| compound | symmetry | method | result |
|---|---|---|---|
| intermetallic Ba$_6$Mg$_{15}$In$_8$ | Fm$\bar{3}$m, No. 225 | DFT (r2SCAN) | DOS at the Fermi level 0.50 per eV per atom |
| LaIr$_2$SnGe (lanthanum iridium tin germanide) | P4/nmm, No. 129 | DFT (r2SCAN) | plasma frequency ω$_p$ 3.56 eV; √⟨v_F²⟩ 4.07 ×10⁵ m/s; ρ·λ 17.2 ×10⁻¹⁶ Ω m²; minimum plasma energy ħω_p 2.02 eV; ω$_p$,max 4.12 eV; ρλ along the most favorable axis 13.2 ×10⁻¹⁶ Ω m² |
| Ba2Ag3Zn4In | P-4m2 | DFT (r2SCAN) | shear modulus μ 10.5 GPa; modulus of elasticity 29.4 GPa; Poisson's ratio (μ) 0.40; ρ$_{calc}$ 6.79 g/cc; bulk modulus 48.9 GPa; universal anisotropy index A^U 2.4 |
| La$_2$Pt$_6$As (lanthanum platinum arsenide) | C2/m, No. 12 | DFT (r2SCAN) | average net Bader charge per La atom 1.66 e; average net Bader charge per Pt atom -0.57 e; average net Bader charge per As atom 0.11 e |